DFT results

With PET-OMat-S (machine-learned potential), we obtain for natisite-type Li2TiGeO5 (at 5 GPa) an atomic volume of 10.6 Å³/atom.

Calculations on Si5C3Ge2 in No. 44 (+2% biaxial strain in the (001) plane) with r2SCAN (remark: doubtful) yield an energy difference ΔE with respect to the unstrained lattice of 7.262 meV/atom.

With PBEsol, we obtain for AlBiFe2O6 in No. 12 (on the lattice of ScBiFe2O6) a mean NN distance of 1.937 Å and an average Al-site bond length (6 nearest neighbors) of 2.179 Å.

With PBEsol, we obtain for Fe2Co3Pt3 in No. 115 a formation enthalpy of -0.11 eV/atom.